DFT results

[PBEsol ΔSCF on r2SCAN+rVV10 geometries] bare Ru(0001), surface Ru atom (bonded to 9 Ru, and to 2 C and Ru of the adsorbate; level with the adsorbate-free surface's top heavy atom) beside the adsorbed product of the step Ru(dmbd)(CO)3 → Ru(dmbd)(CO)2* + CO* (dmbd = 2,3-dimethylbutadiene), coverage 0.99 per nm² (remark: its lab check passed, but had no case like this; the product may have lower forms): ruthenium 3d5/2 electron binding energy below the Fermi level after calibration against a single experimental peak = 279.81 eV, ΔE_B(Ru 3d5/2) relative to the substrate line = -0.18 eV